First-principles data

Task: estimate the rev-vdW-DF2 result for Zr3O (space group R-3c).
Answer: minimum O-Zr distance 2.263 Å and nearest-neighbor Zr-Zr distance 3.186 Å